formula & system & functional & remark & result \\
\hline
bare monoclinic-phase HfO$_2$ (-111) substrate & surface Hf atom (bonded to 6 O, and to N of the adsorbate; 1.3 Å below the adsorbate-free surface's top heavy atom) beside reacted trisilylamine (split into SiH3 (on O) and H6NSi2 (on Hf)), adsorbed at an areal density of 0.76/nm² & r2SCAN ΔSCF on r2SCAN+rVV10 geometries & its lab check passed, but had no case like this; its calibration, in a metal, may not carry over; other products may be lower; less sure for a transition metal in a compound & Hf 4f7/2 BE (vs. E$_{vac}$ of the adsorbate-free surface, one-point calibration to experiment) 21.33 eV \\
InGaZnO$_4$ in the amorphous phase & O atom (bonded to 3 In and 1 Ga; 3.37 Å from the defect) at an O vacancy holding two H (charge +2; as one H on metal and a hydroxyl; the missing O was bonded to 1 In and 2 Ga; nearest metals Ga at 1.9 Å, Ga at 2.1 Å, In at 2.3 Å, Zn at 2.9 Å and Zn at 3.1 Å) & LAK on r2SCAN geometries & such values missed their lab check; a learned potential made the glass; includes a lasting rearrangement of the glass & NQCC C_Q for ¹⁷O 2.34 MHz \\